Computed values

| Formula | System | Method | Remark | Result |
|---|---|---|---|---|
| stepped H-covered Si(001)-(2×1) with SB steps of the rebonded type | reaction BCl3(g) + H* → BCl2* + HCl(g) (exchange with a surface group; the two bonds swap partners) at a surface Si atom that is rebonded to a step, surface supercell of 4.73 nm² | RPBE//r2SCAN+rVV10 | not checked against measurements | barrier height referenced to the adsorbed state 1.55 eV; transition-state energy relative to the separated reactants 1.81 eV; activation energy of the reverse reaction starting from the adsorbed products 0.62 eV; maximum uphill energy along the full pathway through desorption, from any state to any later one 1.81 eV |
| amorphous HfO2 slab terminated by 6.7 F per nm² | reaction BuSH → SBu* + H* (by S-H scission; BuSH = butanethiol), supercell area of 1.19 nm² | ωB97M-V//r2SCAN+rVV10 | r2SCAN+rVV10 missed its lab check on barriers; includes a rearrangement of the surface; one patch of a glass that a learned potential made; the slab has a lower form | surface reaction barrier starting from the adsorbed state 0.95 eV |
| α-cristobalite SiO2(101) with 4.9 Cl per nm² | reaction Cl* + BuSH → SBu* + HCl (BuSH = butanethiol), 1.63 nm² cell | r2SCAN+rVV10 | this method missed its lab check on barriers | surface reaction barrier starting from the adsorbed state 1.41 eV; transition-state energy relative to the separated reactants 1.00 eV |
| β-Si3N4(0001) surface with 6.0 NH2 groups and 6.0 NH groups per nm² | etch step (*N)2(*NH)Si(CF3) + HCl(g) → (*N)2(*NH)SiCl + CHF3(g) (HCl replacing CF3), in-plane cell area of 1.50 nm² | HSE06-D3(BJ)//r2SCAN+rVV10 with a CCSD(T) cluster correction | r2SCAN+rVV10 missed its lab check on barriers | E_act (adsorbed reactants → TS) 2.58 eV; transition-state energy relative to the separated reactants 2.38 eV; reverse barrier height measured from the adsorbed product state 4.04 eV |
| Si0.5Ge0.5(100)-(2×1), with one H on each dimer atom | etch step (*Ge)(*GeH)(*Si)SiH + H2O(g) + H2O(g) → (*Ge)(*GeH)(*Si)Si(OH) + H2(g) + H2O(g) (H2O replacing H, with a second H2O as the proton's relay), starting geometry around one Si atom: bonds of 1.49 Å (Si-H), 2.36 Å (Si-Si), 2.40 and 2.45 Å (Si-Ge), in a cell of 1.22 nm² | HSE06-D3(BJ)//r2SCAN+rVV10 | r2SCAN+rVV10 missed its lab check on barriers; one random arrangement of the alloy | E(TS) − E(adsorbed state) 1.19 eV; transition-state energy relative to the separated reactants 0.60 eV; Ea,rev (from the adsorbed products) 1.56 eV; effective activation energy Ea,eff (largest uphill climb from any state to a later one, desorption included) 1.19 eV |
| bare α-Al2O3(0001) | etch step CH3F(g) → CH3 (on 1 O) + F (on 1 Al) (CH3F breaking its C-F bond), 1.37 nm² cell | rev-vdW-DF2//r2SCAN+rVV10 | not checked against measurements | E(TS) − E(adsorbed state) 1.09 eV; transition-state energy relative to the separated reactants 0.19 eV; reverse barrier 1.95 eV |
| bare Pt(111) | reaction HfCl4 → HfCl3* + Cl* (dissociative adsorption), 1.07 nm² cell | r2SCAN+rVV10 | this method missed its lab check on barriers; its electronic state is in doubt | barrier height referenced to the adsorbed state 0.32 eV; transition-state energy relative to the separated reactants -1.68 eV; reverse barrier 0.31 eV; overall activation energy, largest rise from any state to a later one 0.32 eV |
| Ge(111)-2×2 with adatoms, otherwise clean | reaction H* + H* → H2(g) (recombinative desorption) at an adatom and the nearest rest atom (Ge-H and Ge-H), surface supercell of 1.66 nm² | rev-vdW-DF2//r2SCAN+rVV10 | r2SCAN+rVV10 missed its lab check on barriers; other bonds change too | ΔE‡ 1.09 eV; activation energy of the reverse reaction starting from the adsorbed products 0.93 eV |
| glassy InGaZnO4 | reaction In-O + H2O → In-OH + H-O of one molecule with one In-O bond, for one 2.19 Å bond chosen as representative, with 6 O around the In under attack and 4 In around the leaving O, at 108°, 112° and 139° to the bond | rev-vdW-DF2 on r2SCAN+rVV10 geometries | barely checked against measurements; a learned potential made the glass; other bonds change too; probably about 0.2 eV too low, to judge by coupled cluster on molecules; the search is unsure in glasses with a metal; includes the molecule's move from another atom, where it may react more easily; the attacked bond doesn't fully break | barrier to reaction from the molecule's energetically most favourable state beside the bond 1.03 eV |
| bare monoclinic ZrO2(-111) | etch step NF3(g) → 2 F (each on 1 Zr) + F (on 2 Zr) + N (on 1 O), which forms NO, where the NO is held as a cation (NF3 breaking its N-F bond), 1.33 nm² cell | rev-vdW-DF2//r2SCAN+rVV10 | not checked against measurements | E(TS) − E(adsorbed state) 0.17 eV; transition-state energy relative to the separated reactants -0.16 eV; reverse barrier 4.97 eV; overall energy barrier (largest energy rise from any state to any later state) 0.17 eV |
| clean AlN(0001)-2×2 with Al adatoms | reaction GeH4(g) → GeH3* + H* (dissociative adsorption; GeH3 goes to the Al rest atom and H to the Al adatom) at an adatom and the nearest rest atom (bare Al and bare Al), 1.00 nm² cell | r2SCAN+rVV10 | this method missed its lab check on barriers; one fragment hasn't reached its own site | barrier height referenced to the adsorbed state 0.23 eV; transition-state energy relative to the separated reactants -0.29 eV; overall activation energy, largest rise from any state to a later one 0.23 eV |